Crystal  System  Method  Remark  Result
Me-amd* + BH* formation from BHN(C(CH3)(NCH3))(CH3)* on a (0001)-oriented Ru surface  Me-amd: N,N'-dimethylacetamidinate  harmonic transition-state theory on rev-vdW-DF2  this method missed its lab check on barriers  log10 of the forward rate constant in s⁻¹ (200 °C) 2.5; log10 of the forward rate constant in s⁻¹ (300 °C) 4.6; log10 of the forward rate constant in s⁻¹ (400 °C) 6.1; log10 of the backward rate constant in s⁻¹ (300 °C, per site at unit coverages) 8.6
the reaction HCHO* → HCO* + H* on Si-terminated MnP-type RhSi(011) (axes b < a < c)  -  harmonic transition-state theory on r2SCAN+rVV10//rev-vdW-DF2  the same calculation in rev-vdW-DF2 missed its lab check on barriers  log10 of the forward rate constant in s⁻¹ (200 °C) 3.8; log10 of the forward rate constant in s⁻¹ (300 °C) 5.4; log10 of the forward rate constant in s⁻¹ (400 °C) 6.5; log10 of the backward rate constant in s⁻¹ (300 °C, per site at unit coverages) 8.4; log10 of the reaction probability per collision from the gas (300 °C) 0.0
dissociation of adsorbed C2H4 into 2 adsorbed CH2 on Rh(211)  -  harmonic transition-state theory on optB88-vdW//rev-vdW-DF2  the same calculation in rev-vdW-DF2 missed its lab check on barriers  log10 of the forward rate constant in s⁻¹ (200 °C) 1.6; log10 of the forward rate constant in s⁻¹ (300 °C) 3.6; log10 of the forward rate constant in s⁻¹ (400 °C) 5.1; log10 of the backward rate constant in s⁻¹ (300 °C, per site at unit coverages) 4.9; log10 of the reaction probability per collision from the gas (300 °C) -0.1
elementary step N2* → 2 N* on IrAl(110) with mixed Al/Ir termination  -  harmonic transition-state theory on optB88-vdW//rev-vdW-DF2  the same calculation in rev-vdW-DF2 missed its lab check on barriers; a much lower path may exist  log10 of the forward rate constant in s⁻¹ (200 °C) -17.6; log10 of the forward rate constant in s⁻¹ (300 °C) -12.5; log10 of the forward rate constant in s⁻¹ (400 °C) -8.8; log10 of the backward rate constant in s⁻¹ (300 °C, per site at unit coverages) -6.9; log10 of the reaction probability per collision from the gas (300 °C) -23.6
the reaction C6H6* + O* → cyclo[CCHCHCHCHCH]* + OH* on Mo(321)  -  harmonic transition-state theory on optB88-vdW//rev-vdW-DF2  the same calculation in rev-vdW-DF2 missed its lab check on barriers  log10 of the forward rate constant in s⁻¹ (200 °C, per site at unit coverages) -0.8; log10 of the forward rate constant in s⁻¹ (300 °C, per site at unit coverages) 1.7; log10 of the forward rate constant in s⁻¹ (400 °C, per site at unit coverages) 3.4; log10 of the backward rate constant in s⁻¹ (300 °C, per site at unit coverages) 6.7
bond-breaking step that turns adsorbed CH3C(CH3)NH into adsorbed CH3C(CH3)N plus hydrogen adatom on Co/Si-terminated CoSi(100)  -  harmonic transition-state theory on optB88-vdW//rev-vdW-DF2  the same calculation in rev-vdW-DF2 missed its lab check on barriers  log10 of the forward rate constant in s⁻¹ (200 °C) 4.1; log10 of the forward rate constant in s⁻¹ (300 °C) 5.9; log10 of the forward rate constant in s⁻¹ (400 °C) 7.2; log10 of the backward rate constant in s⁻¹ (300 °C, per site at unit coverages) 4.0; log10 of the reaction probability per collision from the gas (300 °C) 0.0
C2H5(ads) → CH3CH(ads) + H(ads) on the W(110) surface  -  harmonic transition-state theory on rev-vdW-DF2  this method missed its lab check on barriers  log10 of the forward rate constant in s⁻¹ (200 °C) 9.7; log10 of the forward rate constant in s⁻¹ (300 °C) 10.3; log10 of the forward rate constant in s⁻¹ (400 °C) 10.7; log10 of the backward rate constant in s⁻¹ (300 °C, per site at unit coverages) 5.1
CH3N(CH3)CHCN(CH3)CH3(ads) → CH3N(CH2)CHCN(CH3)CH3(ads) + H(ads) on the Co(0001) surface  -  harmonic transition-state theory on RPBE//rev-vdW-DF2  -  log10 of the forward rate constant in s⁻¹ (200 °C) 3.1; log10 of the forward rate constant in s⁻¹ (300 °C) 4.9; log10 of the forward rate constant in s⁻¹ (400 °C) 6.1; log10 of the backward rate constant in s⁻¹ (300 °C, per site at unit coverages) 4.6
reaction of Ni(tmeda)Cl2* with Al(C2H5)2* to form Ni(tmeda)Cl* and Al(C2H5)2Cl* on Al/Ni-terminated NiAl(110)  tmeda: tetramethylethylenediamine  harmonic transition-state theory on optB88-vdW//rev-vdW-DF2  the same calculation in rev-vdW-DF2 missed its lab check on barriers; further bonds break past the saddle  log10 of the forward rate constant in s⁻¹ (200 °C, per site at unit coverages) 10.8; log10 of the forward rate constant in s⁻¹ (300 °C, per site at unit coverages) 11.0; log10 of the forward rate constant in s⁻¹ (400 °C, per site at unit coverages) 11.2; log10 of the backward rate constant in s⁻¹ (300 °C, per site at unit coverages) 2.0
the reaction H2O* + O* → 2 OH* on Al/Rh-terminated RhAl(110)  -  harmonic transition-state theory on r2SCAN+rVV10//rev-vdW-DF2  the same calculation in rev-vdW-DF2 missed its lab check on barriers  log10 of the forward rate constant in s⁻¹ (200 °C, per site at unit coverages) 9.3; log10 of the forward rate constant in s⁻¹ (300 °C, per site at unit coverages) 9.7; log10 of the forward rate constant in s⁻¹ (400 °C, per site at unit coverages) 10.0; log10 of the backward rate constant in s⁻¹ (300 °C, per site at unit coverages) 7.3
reaction TiCpCl3* + SiCl3* → TiCpCl2* + SiCl4* on Si-terminated C54-TiSi2(111)  -  harmonic transition-state theory on RPBE//rev-vdW-DF2  DFT didn't follow the whole path; further bonds break past the saddle  log10 of the forward rate constant in s⁻¹ (200 °C, per site at unit coverages) -3.1; log10 of the forward rate constant in s⁻¹ (300 °C, per site at unit coverages) -0.6; log10 of the forward rate constant in s⁻¹ (400 °C, per site at unit coverages) 1.2; log10 of the backward rate constant in s⁻¹ (300 °C, per site at unit coverages) 3.7
reaction Ir(MeCp)(chd)* → Ir(chd)* + (MeCp)* on Ir(111) precovered with 5.0 O per nm²  1.61 nm² cell, chd: 1,3-cyclohexadiene  harmonic transition-state theory on RPBE//rev-vdW-DF2  the barrier may be too high, as the path starts above the reactants' lowest state; DFT didn't follow the whole path; may be too fast, as any rise to the separated fragments isn't counted; the reactant is unbound in this method, so this means little  log10 of the forward rate constant in s⁻¹ (200 °C) 2.1; log10 of the forward rate constant in s⁻¹ (300 °C) 4.1; log10 of the forward rate constant in s⁻¹ (400 °C) 5.5